DFT results

clean (111) surface of platinum, reaction Ru(tmm)(CO)3 → Ru(tmm)(CO)2* + CO* (Ru(tmm)(CO)3 = tricarbonyl(trimethylenemethane)ruthenium) at a full inhibitor layer of butanethiol (bound by BuSH → C4H9S* + ½ H2; 5.4 per nm²), less one molecule per cell,, simulation cell cross-section 1.67 nm² by rev-vdW-DF2//r2SCAN+rVV10 (remark: not checked against measurements) -> ΔE$_r$ for forming the adsorbed products from the non-interacting reactants 0.04 eV
a-Ta$_2$O$_5$ (4.7 OH/nm²), reaction O-H* + Ru(tmm)(CO)3 → O-Ru(CO)3(tmm·H)* (Ru(tmm)(CO)3 = tricarbonyl(trimethylenemethane)ruthenium) at a full inhibitor layer of trimethoxy(propyl)silane (bound by Si(nPr)(OMe)3 + H* → SiC5H13O2* + CH4O; 1.6 per nm²), simulation cell cross-section 1.27 nm² by ωB97M-V//r2SCAN+rVV10 (remark: not checked against measurements; one patch of a glass that a learned potential made; the slab has a lower form) -> ΔE$_r$ for forming the adsorbed products from the non-interacting reactants -0.83 eV
methylated a-SiO$_2$ slab modeling SiOCH, bearing 2.8 Si-CH$_3$ groups and 1.4 OH groups per nm², reaction O-H* + SnCl4 → O-SnCl3* + HCl, simulation cell cross-section 1.45 nm² by ωB97M-V//r2SCAN+rVV10 (remark: not checked against measurements; one patch of a glass that a learned potential made; the slab may have a lower form) -> ΔE$_r$ for forming the adsorbed products from the non-interacting reactants -0.07 eV, reaction energy from the separated reactants to the separated products 0.24 eV, byproduct desorption energy, E$_{des}$ 0.31 eV
cyclo[C(CHC)CHCHCHCHCH](ads) + O(ads) → cyclo[C(CHC)CHCCHCHCH](ads) + OH(ads) on Ru(10-11) by rev-vdW-DF2 (remark: not checked against measurements) -> ΔE$_{rxn}$ (species adsorbed separately) 0.82 eV
the reaction HBr* + O* → OH* + Br* on Si-terminated tetragonal MoSi2(112) by r2SCAN+rVV10//rev-vdW-DF2 (remark: not checked against measurements) -> ΔE$_{rxn}$ (species adsorbed separately) -1.93 eV
loss of fluorine from Al(N(CH$_3$)$_2$)3F* to form Al(N(CH$_3$)$_2$)3* and F* on aluminum-terminated Al$_3$Ta(110) by r2SCAN+rVV10//rev-vdW-DF2 (remark: this method puts whole depositions too far uphill) -> ΔE$_{rxn}$ (species adsorbed separately) -0.12 eV
the reaction RhCl3* + SiH3* → RhCl2* + SiH3Cl* on Si-terminated MnP-type RhSi(011) (axes b < a < c) by r2SCAN+rVV10//rev-vdW-DF2 (remark: this method puts whole depositions too far uphill) -> ΔE$_{rxn}$ (species adsorbed separately) 0.36 eV
H atom transfer from adsorbed SiH$_2$F$_2$ to the Si-terminated C54-TiSi$_2$(111) surface, leaving SiHF$_2$* by optB88-vdW//rev-vdW-DF2 (remark: not checked against measurements) -> ΔE$_{rxn}$ (species adsorbed separately) -0.33 eV